With r²SCAN, we obtain for an O atom (bonded to 1 Ga and 3 Zn; 2.44 Å from the defect) at interstitial H (charge +1; as a hydroxyl; nearest metals Zn at 2.3 Å, Zn at 2.6 Å, In at 2.7 Å, Ga at 2.7 Å and Zn at 2.7 Å) in InGaZnO₄ (amorphous, quench rate = 270 K/ps) (remark: not checked against measurements; a learned potential made the glass; without the cell's charged background, about 0.2 eV higher per unit of positive charge; with the core hole its sign may differ) an initial-state ΔBE(O 1s) vs. the O mean in the defect-free film of -0.06 eV and an O 1s binding energy shift in the initial-state approximation, relative to the same atom without the defect of -0.22 eV. Calculations on an O atom (neighbours In at 2.07 Å (which has 5 O), In at 2.13 Å (5 O), In at 2.17 Å (5 O), In at 2.42 Å (6 O); 3.99 Å from the defect) at an O vacancy (charge +2; the missing O was bonded to 2 In and 1 Zn; nearest metals Zn at 1.5 Å, In at 2.1 Å, Zn at 2.7 Å, In at 2.9 Å and Zn at 3.1 Å) in amorphous oxide of In and Zn in the atomic ratio 2:1 with r²SCAN (remark: not checked against measurements; a learned potential made the glass; without the cell's charged background, about 0.2 eV higher per unit of positive charge; with the core hole its sign may differ) yield an initial-state ΔBE(O 1s) vs. the O mean in the defect-free film of -0.18 eV and an O 1s binding energy shift in the initial-state approximation, relative to the same atom without the defect of -0.41 eV. With r²SCAN, we obtain for an O atom (bonded to 2 Ga and 1 Zn; 3.56 Å from the defect) at an O vacancy with one H 2.6 Å away (charge -1; as H on metal; the missing O was bonded to 3 Ga; the metals nearest to the vacant site are Ga at 1.4 Å, Ga at 1.6 Å, Ga at 2.2 Å, Ga at 3.4 Å and Zn at 3.4 Å) in amorphous oxide of Ga and Zn in the atomic ratio 2:1 (remark: not checked against measurements; a learned potential made the glass; metals trap two of the electrons; without the cell's charged background, about 0.2 eV higher per unit of positive charge; with the core hole its sign may differ) an initial-state ΔBE(O 1s) vs. the O mean in the defect-free film of -0.31 eV and an O 1s binding energy shift in the initial-state approximation, relative to the same atom without the defect of 0.02 eV. Calculations on an O atom (bonded to 3 In and 1 Ga; 2.49 Å from the defect) at an O vacancy with one H 2.9 Å away (charge -1; as H on metal; the missing O was bonded to 3 In and 1 Zn; the metals nearest to the vacant site are In at 1.9 Å, In at 2.1 Å, Zn at 2.2 Å, In at 2.2 Å and In at 3.6 Å) in a-InGaZnO (In:Ga:Zn = 4:1:1) with r²SCAN (remark: not checked against measurements; a learned potential made the glass; it may ionize in a larger cell; metals trap two of the electrons, and in HSE06 such forms are almost never as stable as charge +1; without the cell's charged background, about 0.2 eV higher per unit of positive charge; with the core hole its sign may differ) yield an initial-state ΔBE(O 1s) vs. the O mean in the defect-free film of 0.06 eV and an O 1s binding energy shift in the initial-state approximation, relative to the same atom without the defect of 0.00 eV. Calculations on an O atom (bonded to 2 Ga and 1 Zn; 3.45 Å from the defect) at an O vacancy (charge +2; the missing O was bonded to 1 Ga and 2 Zn; nearest metals Ga at 1.9 Å, Zn at 2.6 Å, Zn at 3.0 Å, Ga at 3.0 Å and Zn at 3.6 Å) in amorphous oxide of Ga and Zn in the atomic ratio 1:2 with r²SCAN (remark: not checked against measurements; a learned potential made the glass; without the cell's charged background, about 0.2 eV higher per unit of positive charge; with the core hole its sign may differ) yield an initial-state ΔBE(O 1s) vs. the O mean in the defect-free film of -0.15 eV and an O 1s binding energy shift in the initial-state approximation, relative to the same atom without the defect of -0.10 eV. With r²SCAN, we obtain for an O atom (bonded to 3 In and 1 Ga; 3.55 Å from the defect) at an O vacancy (charge 0; the missing O was bonded to 2 In and 1 Ga; nearest metals Ga at 1.6 Å, In at 1.9 Å, In at 2.6 Å, Ga at 3.1 Å and In at 3.6 Å) in amorphous oxide of In and Ga in the atomic ratio 2:1 (remark: not checked against measurements; a learned potential made the glass; with the core hole its sign may differ) an initial-state ΔBE(O 1s) vs. the O mean in the defect-free film of -0.16 eV and an O 1s binding energy shift in the initial-state approximation, relative to the same atom without the defect of 0.05 eV. With r²SCAN, we obtain for an O atom (bonded to 3 In; 3.35 Å from the defect) at interstitial H (charge +1; as a hydroxyl; nearest metals In at 2.5 Å, In at 2.6 Å, In at 2.6 Å, In at 3.0 Å and In at 3.4 Å) in amorphous In2O3 (remark: not checked against measurements; a learned potential made the glass; without the cell's charged background, about 0.2 eV higher per unit of positive charge; with the core hole its sign may differ) an initial-state ΔBE(O 1s) vs. the O mean in the defect-free film of -0.67 eV and an O 1s binding energy shift in the initial-state approximation, relative to the same atom without the defect of 0.11 eV. With r²SCAN, we obtain for an O atom (bonded to 1 In and 2 Ga; 2.58 Å from the defect) at interstitial H (charge -1; as H on metal; nearest metals Ga at 1.5 Å, Ga at 2.6 Å, Ga at 2.6 Å, In at 2.9 Å and Zn at 3.2 Å) in a-InGaZnO (In:Ga:Zn = 1:4:1) (remark: not checked against measurements; a learned potential made the glass; usually not the lowest form at this charge; includes a lasting rearrangement of the glass; without the cell's charged background, about 0.2 eV higher per unit of positive charge; with the core hole its sign may differ) an initial-state ΔBE(O 1s) vs. the O mean in the defect-free film of 0.33 eV and an O 1s binding energy shift in the initial-state approximation, relative to the same atom without the defect of 0.07 eV. Calculations on an O atom (bonded to 3 Ga; to 2 Ga and 1 Zn without the defect; 3.24 Å from the defect) at an O vacancy (charge +2; the missing O was bonded to 3 Ga; nearest metals Ga at 2.1 Å, Ga at 2.6 Å, Ga at 2.7 Å, Ga at 2.9 Å and Ga at 3.8 Å) in amorphous oxide of Ga and Zn in the atomic ratio 5:1 with r²SCAN (remark: not checked against measurements; a learned potential made the glass; includes a lasting rearrangement of the glass; without the cell's charged background, about 0.2 eV higher per unit of positive charge; with the core hole its sign may differ) yield an initial-state ΔBE(O 1s) vs. the O mean in the defect-free film of -0.06 eV and an O 1s binding energy shift in the initial-state approximation, relative to the same atom without the defect of 0.24 eV. Calculations on an O atom (bonded to 3 In and 1 Ga; 3.92 Å from the defect) at interstitial H (charge -1; as a hydroxyl; nearest metals Ga at 2.4 Å, In at 2.6 Å, In at 2.7 Å, In at 2.7 Å and In at 3.2 Å) in a-InGaZnO (In:Ga:Zn = 10:1:1) with r²SCAN (remark: not checked against measurements; a learned potential made the glass; metals trap two of the electrons, and in HSE06 such forms are almost never as stable as charge +1; includes a lasting rearrangement of the glass; without the cell's charged background, about 0.2 eV higher per unit of positive charge; with the core hole its sign may differ) yield an initial-state ΔBE(O 1s) vs. the O mean in the defect-free film of 0.30 eV and an O 1s binding energy shift in the initial-state approximation, relative to the same atom without the defect of 0.01 eV. Calculations on an O atom (bonded to 2 Ga and 1 Zn; 2.82 Å from the defect) at an O vacancy holding one H (charge +1; as H on metal; the missing O was bonded to 1 Ga and 3 Zn; nearest metals Zn at 2.0 Å, Zn at 2.0 Å, Ga at 2.1 Å, Zn at 2.1 Å and Ga at 3.2 Å) in amorphous Ga-Zn oxide (Ga:Zn = 1:1) with r²SCAN (remark: not checked against measurements; a learned potential made the glass; without the cell's charged background, about 0.2 eV higher per unit of positive charge; with the core hole its sign may differ) yield an initial-state ΔBE(O 1s) vs. the O mean in the defect-free film of -0.28 eV and an O 1s binding energy shift in the initial-state approximation, relative to the same atom without the defect of 0.03 eV. Calculations on an O atom (bonded to 1 In and 2 Zn; 2.63 Å from the defect) at interstitial H (charge -1; as a hydroxyl; nearest metals Zn at 2.6 Å, Zn at 2.6 Å, In at 2.7 Å, In at 2.7 Å and Zn at 3.0 Å) in amorphous oxide of In and Zn in the atomic ratio 1:1 with r²SCAN (remark: not checked against measurements; a learned potential made the glass; it may ionize in a larger cell; metals trap two of the electrons, and in HSE06 such forms are almost never as stable as charge +1; includes a lasting rearrangement of the glass; without the cell's charged background, about 0.2 eV higher per unit of positive charge; with the core hole its sign may differ) yield an initial-state ΔBE(O 1s) vs. the O mean in the defect-free film of -0.51 eV and an O 1s binding energy shift in the initial-state approximation, relative to the same atom without the defect of -0.46 eV.